Calculations on the reaction W-O + H2 → W-H + H-O of one molecule with one W-O bond in a-WO3 (at one 1.7 Å bond picked for a low product, with the attacked W bonded to 4 O, and the leaving O to 1 W, in the product) with r2SCAN+rVV10 (remark: a learned potential made the glass; other bonds change too; its cells are open ones, with large voids; reducing the cations instead may be far more favourable; the attacked bond doesn't fully break) yield a d(W–O) between the attacked and leaving atoms of 1.82 angstrom, a W–H attack distance (target atom to the attacking atom of the molecule) of 1.70 angstrom, a d(H_attacking–H_transferred) of 2.75 angstrom and an O···H distance (leaving atom to transferred atom) of 1.00 angstrom.